[r2SCAN+rVV10] VK3O4 (2 1 0) surface (Pnma, orthorhombic): surface energy = 0.45 J/m²
[DFT-r2SCAN] Sr3NdO4 (Pm-3m), (310) surface: surface energy = 0.80 J/m²
[DFT-r2SCAN] TiGeF6 (1 1 0) surface (Cc, monoclinic): surface energy = 0.15 J/m²
[r2SCAN+rVV10] Ba6Y2CoTa3O18 (R-3), (10-11) surface, no spin: surface energy = 1.35 J/m²
[r2SCAN+rVV10] SnBeLi2Te4 (1 1 4) surface (I-42m, tetragonal): surface energy = 0.47 J/m²
[DFT-r2SCAN] Sc8O7N (1 0 3) surface (Pmmm, orthorhombic): surface energy = 1.31 J/m²
[r2SCAN+rVV10] NO2F (1 1 -1) surface (C2/c, monoclinic) (remark: perhaps lowered by a distortion): surface energy = 0.09 J/m²
[DFT-r2SCAN] BeSiAs2 (0 0 1) surface (P-4m2, tetragonal): surface energy = 1.04 J/m²
[DFT-r2SCAN] BaLiO (1 1 0) surface (P4/nmm, tetragonal): surface energy = 0.36 J/m²
[DFT-r2SCAN] Mg2HfZr3N6 (C2/m), (10-1) surface: surface energy = 1.41 J/m²
[DFT-r2SCAN] ReCa3N3 (1 1 1) surface (Cmcm, orthorhombic): surface energy = 1.16 J/m²
[r2SCAN+U] PdFe2MgO6 (01-12) surface (R3, rhombohedral): surface energy = 1.40 J/m²
[DFT-r2SCAN] HfMgTeO6 (1 1 0) surface (P42nm, tetragonal): surface energy = 1.32 J/m²
[DFT-r2SCAN] 4H-SiC (10-12) surface (P63mc, hexagonal) (remark: may be polar): surface energy = 3.65 J/m² [experiment: SiC (phase not stated): mean surface energy 2.8 J/m² (ceramic)]
[DFT-r2SCAN] GaMgLi2 (1 0 0) surface (P-43m, cubic): surface energy = 0.86 J/m²
[DFT-PBEsol] Ta3TiN4 (21-30) surface (P-6m2, hexagonal): surface energy = 2.89 J/m²
[DFT-r2SCAN] NF3 (13-41) surface (R3m, rhombohedral): surface energy = 0.02 J/m²
[DFT-r2SCAN] Co2Fe6Mn (1 1 -2) surface (C2/m, monoclinic): surface energy = 2.46 J/m²
[DFT-r2SCAN] Ru3OsSi4 (R-3m), (11-20) surface: surface energy = 1.75 J/m²
[r2SCAN+rVV10] AgC4N3 (0 1 0) surface (Ima2, orthorhombic): surface energy = 0.16 J/m²
[r2SCAN+rVV10] chalcopyrite InGaP2 (I-42d), (110) surface: surface energy = 0.93 J/m²
[DFT-r2SCAN] SnPt2O6 (2 0 -1) surface (C2/m, monoclinic): surface energy = 0.45 J/m²
[DFT-r2SCAN] alpha-ThSi2 (1 0 3) surface: surface energy = 0.90 J/m²
[r2SCAN+rVV10] SeO2 (12-30) surface (P63/m, hexagonal) (remark: may be polar): surface energy = 0.39 J/m²